Computed values

| Formula | Space group | Case | Functional | Remark | Result |
|---|---|---|---|---|---|
| AuZnAs | P63mc | - | M11-L | - | density of states N(E) averaged over approximately EF ± 0.2 eV 0.088 states/eV per atom |
| WSi2C3 | P3m1, #156 | P = 6 GPa | MACE-MPA-0 (machine-learned potential) | - | volume per atom 10.8 A^3/atom |
| RbKSrCr2O8 | R3m | +3% biaxial strain in the (0001) plane | HSE06 hybrid DFT | - | conduction-band effective mass 2.69 m_e |
| W2IrCo2Si4 | P3m1 | - | HSE06 hybrid DFT | - | density of states N(E) averaged over approximately EF ± 0.2 eV 0.441 states/eV per atom |
| InPd2Ta | P4/mmm, #123 | fixed ZrPd2In cell | MACE-MPA-0 (machine-learned potential) | - | elastic constant C11 88.89 GPa; elastic constant C12 109.7 GPa; elastic constant C13 58.71 GPa; elastic constant C33 78.13 GPa; elastic constant C44 34.88 GPa |
| C16H10ZnN4S4 | C2, #5 | under biaxial strain of -1% in the (010) plane | DFT-LDA | - | conduction-band effective mass 2.80 m_e |
| BaMn2Pb2 | I4/mmm | on the lattice of BaMn2Sn2 | PBEsol+SOC | - | density of states N(E) averaged over approximately EF ± 0.2 eV 0.378 states/eV per atom; max. atomic spin moment ms 3.523 μB; highest atom-resolved orbital moment mL in absolute value 0.078 μB |
| Al2Ga2NP3 | P3m1, #156 | - | r2SCAN+rVV10 | doubtful: it includes the strain energy of another functional's geometry | ΔEf -0.56 eV per atom |
| ZnLi2SiS2Te2 | C2, #5 | - | PET-MAD-S 1.6 (machine-learned potential) | - | compression modulus 39 GPa |
| Zn4Mg2S5Te | P3, #143 | - | DFT (PBEsol) | - | ΔEf -0.93 eV per atom |
| YO2 | P4_2/mnm, #136 | - | MACE-MPA-0 (machine-learned potential) | - | relative energy vs. the C2/m polymorph 390.1 meV atom⁻¹ |
| Sn4SSe2Te | P4/mmm, #123 | - | DFT (PBEsol) | - | min. optical phonon freq. at Γ (imag. as negative) -73.51 cm^-1 |